Computed values

Ti₄Pt₅Zn [P4/mmm]
functional: r²SCAN
compression modulus: 207 GPa

TiRhPdCu [Pmmm]
functional: r²SCAN
compression modulus: 204 GPa

rhenium nitride tetrachloride [I4]
functional: r2SCAN+rVV10
compression modulus: 17 GPa

W₄Cr₉ [R3̄m]
functional: r²SCAN
compression modulus: 265 GPa